First-principles data

With HSE06 ΔSCF on r2SCAN+rVV10 geometries, we obtain for a surface Al atom (bonded to F and 3 N; 1.7 Å below the adsorbate-free surface's top heavy atom; one of 2 alike) beside reacted GaMe3 (split into C2H6Ga (on Al and F) and CH3 (on Al)) on AlN(0001) surface with three F atoms per four surface Al atoms (coverage 1.00 per nm²) (remark: its lab check passed, but had no case like this; the slab has an unscreened polarization field; the slab's own field lowers the top's lines by roughly 0.55 eV against the substrate's; its calibration, in a metal, may not carry over; other products may be lower) an Al 2p3/2 binding energy (referenced to the vacuum level of the adsorbate-free surface, calibrated to one measured line) of 79.54 eV.
Calculations on a surface Al atom (bonded to 3 O, and to Br of the adsorbate; 0.4 Å above the adsorbate-free surface's top heavy atom; one of 3 alike) beside intact adsorbed TiBr4 on bare alpha-Al$_{2}$O$_{3}$ (0001) (coverage 0.73 per nm²) with PBEsol ΔSCF on r2SCAN+rVV10 geometries (remark: its lab check passed, but had no case like this; partly dissociated, with a bond stretched by over 18%; its calibration, in a metal, may not carry over) yield an Al 2p3/2 binding energy (referenced to the vacuum level of the adsorbate-free surface, calibrated to one measured line) of 78.78 eV.
Calculations on a surface Al atom (bonded to 6 Al, and to C of the adsorbate; 0.6 Å above the adsorbate-free surface's top heavy atom) beside the adsorbed product of the step AlMe3 → AlMe2* + Me* on pristine aluminum (111) substrate (coverage 0.91 per nm²) with RPBE ΔSCF on r2SCAN+rVV10 geometries (remark: its lab check passed, but had no case like this; the product may have lower forms) yield a BE(Al 2p3/2) relative to the Fermi edge with single-line experimental calibration of 72.61 eV and an Al 2p3/2 binding energy shift relative to the substrate peak of -0.03 eV.